{"compound": "homogeneous gas-phase protolytic reaction between RhF6 and CH3CH2OH producing Rh(CH3CH2O)F5 and HF", "method": "ωB97X-D3(BJ)", "remark": "spin-contaminated", "transition-state entropy at 298 K and 1 bar (relative to the separated reactants, doublet path, step 1 of 2) [J/(mol K)]": -147.0, "zero-point contribution to the transition-state enthalpy (relative to the separated reactants, doublet path, step 1 of 2) [kJ/mol]": -4.3}
{"compound": "WO3 (tungsten trioxide)", "space_group": "P2_1/c, no. 14", "system": "substitutional zinc impurity at the tungsten site, in the growth that favours it most, with chemical potentials relative to the elements of -2.5 eV for Zn and -5.96 eV for W", "method": "r2SCAN with HSE06 band edges", "remark": "not checked against measurements", "formation energy in the +1 charge state with the Fermi level at the valence band maximum [eV]": 3.71, "formation energy in the -1 charge state with the Fermi level at the valence band maximum [eV]": 6.76, "formation energy in the -4 charge state with the Fermi level at the valence band maximum [eV]": 11.92}
{"compound": "zinc-blende InP", "space_group": "F-43m", "system": "interstitial H next to interstitial H, charge 0, D2d symmetry, local vibrational mode: the 2nd highest of 3, mainly a rattling of the whole H2 molecule, 2-fold degenerate", "method": "RPBE at r2SCAN's lattice", "vibrational wavenumber in the harmonic approximation using a cell with 64 sites and a single k point [cm⁻¹]": 684}
{"compound": "O-for-N substitution at a threefold N bonded to three Ga, close to the interface between Si3N4 and the polar faces of GaN", "system": "1.0 Å into the GaN from interface 2, the N face, (000-1), of GaN against Si3N4", "method": "hybrid DFT (HSE06)", "remark": "one site in one model", "d(O–Ga), shortest bond of the O atom, q = 0 [angstrom]": 1.890}
{"compound": "α-AlF3(01-12), six-coordinated site", "system": "reaction Al* + F* + Hhfac(g) → Al(hfac)* + HF(g) at a top Al atom (originally bonded to 6 F), 1.92 nm² cell", "method": "HSE06-D3(BJ)//r2SCAN+rVV10", "remark": "not checked against measurements", "reaction energy for uptake of the ligand [eV]": -0.94}
{"compound": "tetragonal perovskite lead titanate", "system": "substitutional nickel impurity at the titanium site, in the growth that favours it most, with chemical potentials relative to the elements of -1.31 eV for Ni and -8.05 eV for Ti", "method": "r2SCAN with HSE06 band edges", "remark": "the defect may not keep this charge in a larger cell; not checked against measurements", "formation energy in the +4 charge state with the Fermi level at the valence band maximum [eV]": 2.15, "formation energy in the +3 charge state with the Fermi level at the valence band maximum [eV]": 1.99, "formation energy in the +2 charge state with the Fermi level at the valence band maximum [eV]": 1.95}
{"compound": "monoclinic gallium oxide", "system": "vacant gallium site next to a substitutional calcium impurity at the gallium site, charge -1, spin 1/2, on the Ga site with 4 O at a mean 1.84 Å and the Ga site with 6 O at a mean 2.00 Å, about C1 symmetry, nucleus: Ca with 7 O at 2.16 to 2.83 Å, part of the defect, 2.37 Å from the atom with the most spin", "method": "hybrid DFT (HSE06)", "eQV_zz/h for ⁴³Ca [MHz]": -4.70, "η_EFG": 0.53, "site spin magnetisation (Voronoi-cell integration) [electrons]": 0.001, "site-projected net spin of s character (PAW sphere) [electrons]": -0.001}
{"compound": "Al3Sc (scandium trialuminide)", "space_group": "Pm-3m, no. 221", "system": "L12 structure, under a constant hydrostatic pressure of 4 GPa, in tension along [100], other stresses relaxed, stress and strain counted from the hydrostatic state", "method": "DFT (r2SCAN)", "volume change at 1% tensile strain [%]": 0.7, "volume change at 2.5% tensile strain [%]": 1.7, "volume change at 5% tensile strain [%]": 3.4, "volume change at 7.5% tensile strain [%]": 5.1, "volume change at 10% tensile strain [%]": 6.8, "volume change at 12.5% tensile strain [%]": 8.4}